Calculated properties

1. holmium chromium boride (Ho$_3$CrB$_7$) (space group Cmcm): r²SCAN field gradient Vzz (Cr) 1.60 ×10²¹ V/m², field gradient's asymmetry (Cr) 0.20, quadrupole coupling size (Cr) 5.82 MHz, highest NQR line (Cr) 2.93 MHz
2. ZrGe$_2$O$_6$ (space group C2/c): r²SCAN field gradient Vzz (Zr) -5.38 ×10²¹ V/m², field gradient's asymmetry (Zr) 0.67, quadrupole coupling size (Zr) 22.9 MHz, highest NQR line (Zr) 6.39 MHz, field gradient Vzz (Ge) 4.68 ×10²¹ V/m², field gradient's asymmetry (Ge) 0.31
3. yttrium magnesium vanadium oxide (Y$_2$MgVO$_6$) (space group C2/m): r2SCAN+U field gradient Vzz (V) 7.32 ×10²¹ V/m², field gradient's asymmetry (V) 0.13, quadrupole coupling size (V) 9.21 MHz, highest NQR line (V) 1.97 MHz
4. MnCrO4 (space group Cmcm): r2SCAN+U field gradient Vzz (Mn) 1.87 ×10²¹ V/m², field gradient's asymmetry (Mn) 0.48, quadrupole coupling size (Mn) 14.9 MHz, highest NQR line (Mn) 4.29 MHz, field gradient Vzz (Cr) -0.91 ×10²¹ V/m², field gradient's asymmetry (Cr) 0.06
5. BiCr$_2$SbO$_8$ (space group Cmmm): r2SCAN+U field gradient Vzz (Bi) 29.9 ×10²¹ V/m², field gradient's asymmetry (Bi) 0.89, quadrupole coupling size (Bi) 305 MHz, highest NQR line (Bi) 47.4 MHz, field gradient Vzz (Cr) 1.86 ×10²¹ V/m², field gradient's asymmetry (Cr) 0.06
6. In$_3$SBr$_7$ (space group P3m1): r2SCAN+rVV10 field gradient Vzz (In) -3.26 ×10²¹ V/m², field gradient's asymmetry (In) 0.01, quadrupole coupling size (In) 60.9 MHz, highest NQR line (In) 10.1 MHz, field gradient Vzz (S) -4.89 ×10²¹ V/m², field gradient's asymmetry (S) 0.00
7. BaAgIn2Ge (space group I4mm): r²SCAN field gradient Vzz (In) -8.91 ×10²¹ V/m², field gradient's asymmetry (In) 0.67, quadrupole coupling size (In) 166 MHz, highest NQR line (In) 26.7 MHz, field gradient Vzz (Ge) -2.17 ×10²¹ V/m², field gradient's asymmetry (Ge) 0.00
8. C$_7$H$_7$ClN$_4$ (space group P2$_1$/c): r2SCAN+rVV10 field gradient Vzz (Cl) 1.23 ×10²¹ V/m², field gradient's asymmetry (Cl) 0.11, quadrupole coupling size (Cl) 2.43 MHz, highest NQR line (Cl) 1.22 MHz